Simulation summary

| Crystal | Space group | Theory | Result |
|---|---|---|---|
| TbNi4B | P6/mmm | r2SCAN meta-GGA | imaginary part of the interband dielectric function at 3 eV 11; imaginary part of the interband dielectric function at 5 eV 6.6 |
| La3Ru2Zn | P4/mmm, tetragonal | r2SCAN meta-GGA | imaginary part of the interband dielectric function at 3 eV 15; imaginary part of the interband dielectric function at 5 eV 8.6 |
| LaFeSiN | P4/nmm | r2SCAN meta-GGA | imaginary part of the interband dielectric function at 3 eV 10; imaginary part of the interband dielectric function at 5 eV 6.4 |
| Mg2Ir12P7 | P-6, hexagonal | r2SCAN meta-GGA | imaginary part of the interband dielectric function at 0.5 eV 56; imaginary part of the interband dielectric function at 0.75 eV 29; imaginary part of the interband dielectric function at 1 eV 21; imaginary part of the interband dielectric function at 1.25 eV 24; imaginary part of the interband dielectric function at 1.5 eV 17; imaginary part of the interband dielectric function at 2 eV 18 |